According to r2SCAN+rVV10, the reaction Si-O + HBr → Si-Br + H-O of one molecule with one Si-O bond in a-Hf2Si2O5N2 (at one 1.6 Å bond picked for a low transition state and for a low product, with the attacked Si bonded to 3 O and 1 N, and the leaving O to 1 Si and 1 Hf at an angle of 137° to the bond, in the product) (remark: a learned potential made the glass; other bonds change too; the attacked bond doesn't fully break) has a net Bader charge of the silicon atom under attack of 3.11 e, a net Bader charge on the departing O of -1.41 e, a q_Bader(Br of the molecule) of -0.66 e and a partial charge (Bader) on the transferred H of 0.66 e.
According to r2SCAN+rVV10, the reaction Si-N + HBr → Si-Br + H-N of one molecule with one Si-N bond in amorphous SiOCN with 11% H (modelled as Si40O40N18C10H14) (at one 1.73 Å bond picked as typical, with the attacked Si bonded to 3 O and 1 N, and the leaving N to 3 Si at angles of 115° and 122° to the bond, with the molecule beside it, before it reacts) (remark: the glass is a bond-switching model) has a net Bader charge of the silicon atom under attack of 3.21 e, a net Bader charge on the departing N of -2.33 e, a q_Bader(Br of the molecule) of -0.24 e and a partial charge (Bader) on the transferred H of 0.25 e.
At the r2SCAN+rVV10 level, the reaction Si-CH3 + HBr → Si-Br + CH4 of one molecule with one Si-CH3 bond in a-SiC:H with 42 at.% H (modeled as Si40C44H60) (at one 1.89 Å bond picked as typical, with the attacked Si bonded to 4 C, and the leaving C to 3 H and 1 Si at angles of 111°, 111° and 112° to the bond, in the product) (remark: the glass is a bond-switching model) shows a net Bader charge of the silicon atom under attack of 2.66 e and a q_Bader(Br of the molecule) of -0.70 e.
According to r2SCAN+rVV10, the reaction Si-O + H2O → Si-OH + H-O of one molecule with one Si-O bond in amorphous TiSi2O6 (at one 1.61 Å bond picked as typical, with the attacked Si bonded to 4 O, and the leaving O to 1 Si and 1 Ti at an angle of 139° to the bond, in the product) (remark: a learned potential made the glass; other bonds change too; the attacked bond doesn't fully break) has a net Bader charge of the silicon atom under attack of 3.27 e, a net Bader charge on the departing O of -1.39 e, a q_Bader(O of the molecule) of -1.36 e and a partial charge (Bader) on the transferred H of 0.66 e.